First-principles data

DFT (r2SCAN) run on diindium trisulfide (In2S3) (space group C2/m) finished: average distance from the In site to its 6 nearest neighbors = 2.648 Å